First-principles data

At the vdW-DF-cx level, TiWTa$_2$ in Fm$\bar{3}$m, cubic (using the Ta$_2$WCu cell parameters) (remark: without LO-TO splitting) shows a highest zone-center phonon of 256 cm⁻¹.

At the DFT-r2SCAN level, YLaCN$_2$O$_2$ in P3m1, trigonal shows a volume of 15.3 Å³ per atom.